DFT results

[VASP (PBEsol)] +0.38%-strained Si with Al concentration 3×10¹³ cm⁻³: EB = 40.3 meV, rms radius r_rms = 2.67 nm, freeze-out temperature Tf = 52.1 K
[DFT (r2SCAN)] Sc3CO2 (space group I4/mmm): computed band-gap energy = 0.00 eV
[DFT-PBE] LiPtSr (space group P6_3/mmc): formation energy from the elements = -0.59 eV atom⁻¹
[PET-MAD corrected by r2SCAN, by classical dynamics] spinel disodium tungstate, element: Na, temperature: 600, vacancies: 2: activation energy of sodium self-diffusion with 2% vacancies on the sodium sublattice from molecular dynamics with a DFT-corrected interatomic potential = 0.44 eV
[HSE06+D3] BN (space group F-43m): computed band-gap energy = 5.83 eV [experimental value: band gap = 6.4 eV (cubic)]
[DFT-PBE] AgBaGe2Sr (space group Cmcm): V/N = 29.4 A^3/atom
[DFT (r2SCAN)] PaSiSe (space group I4/mmm) (remark: the magnetic order is undecided): maximum local moment m_max = 0.13 Bohr magnetons, saturation magnetic polarisation Js = 0.03 T, magnitude of the spin polarisation P at the Fermi energy = 19 %, magnetic energy difference ΔE = E_other − EFM (lowest-energy other order) = 1 meV per magnetic atom
[DFT (r2SCAN)] MnNbSb (space group F-43m): formation energy from the elements = -0.15 eV atom⁻¹